{"compound": "SnZnO2", "space_group": "No. 99", "system": "pressure: 3 GPa", "method": "PBE+D3", "theoretical smallest direct gap [eV]": 0.997}
{"compound": "molybdenum (Mo)", "space_group": "No. 229", "method": "revPBE", "density of states within about 0.2 eV of the Fermi level [states/eV per atom]": 0.633, "mean Fermi velocity [10⁵ m/s]": 7.804}
{"compound": "ordered Sb2Se0.5Te2.5", "space_group": "No. 8", "system": "pressure: 2 GPa", "method": "PBE+D3(BJ)", "longest distance from Sb to its first shell of neighbours [Å]": 3.179, "change in volume [%]": -5.169}
{"compound": "Au3In2Ag", "space_group": "No. 12", "method": "WC", "formation energy [eV/atom]": -0.07}
{"compound": "TiTaAl6", "space_group": "No. 65", "system": "+3% biaxial strain parallel to (001)", "method": "LDA", "lattice constant a [Å]": 5.515, "lattice constant b [Å]": 8.743, "lattice constant c [Å]": 5.321, "density [g/cm³]": 5.057, "mean distance to the nearest neighbour [Å]": 2.656, "shortest distance from Ta to its first shell of neighbours [Å]": 2.661}
{"compound": "InGa5Sc2N8", "space_group": "P-42m", "method": "MACE-MPA-0 (machine-learned potential)", "volume [Å³/atom]": 12.9}
{"compound": "Sr2HfSnO6", "space_group": "No. 83", "method": "MACE-MPA-0 (machine-learned potential)", "lowest optical phonon at the zone centre (negative if imaginary) [cm⁻¹]": 50.93}
{"compound": "IrMnSb", "space_group": "No. 216", "system": "at the lattice parameters of NiMnSb", "method": "PBEsol+SOC", "magnetic moment [μB/atom]": 1.00, "measured": "unstrained IrMnSb (C1_b half-Heusler, F-43m): saturation moment per atom = 1.27 μB"}
{"compound": "PdAuSn8", "space_group": "No. 21", "system": "+1% biaxial strain parallel to (001)", "method": "PBE", "remark": "doubtful", "energy relative to the unstrained cell [meV/atom]": 1.129}
{"compound": "ordered Li0.25Cs0.75Br0.25I0.25Cl0.5", "space_group": "No. 123", "method": "PET-OMat-S (machine-learned potential)", "shear modulus (Hill average) [GPa]": 5.29, "Young's modulus (Hill average) [GPa]": 13.75, "elastic constant C11 [GPa]": 21.90, "elastic constant C12 [GPa]": 3.15, "elastic constant C13 [GPa]": 5.66, "elastic constant C33 [GPa]": 31.95}
{"compound": "1T-titanium diselenide", "system": "+2% biaxial strain parallel to (0001)", "method": "PBE+D3(BJ)", "strain normal to the (0001) plane [%]": -0.943}
{"compound": "AuGaSeTe", "space_group": "No. 164", "method": "LDA", "volume [Å³/atom]": 24.1}
{"compound": "Ag3Cu3Sn2", "space_group": "Pmm2", "system": "+1.5% biaxial strain in the (100) plane", "method": "PBE", "volume [Å³/atom]": 17.3}
{"compound": "CsRbSiBrI5", "space_group": "Imm2", "method": "HSE06@PBE", "theoretical band gap [eV]": 1.05}
{"compound": "ordered Hf0.5Zr0.5O2", "space_group": "No. 65", "method": "PBE", "energy relative to the R-3m structure [meV/atom]": -44.38}
{"compound": "Fe6GaSn", "space_group": "No. 187", "system": "pressure: 2.5 GPa", "method": "PBE", "volume [Å³/atom]": 12.9}